crystal  symmetry  method  bulk modulus [GPa]
CdSnSTe  P4/mmm, tetragonal  PET-OMat-S (machine-learned potential)  48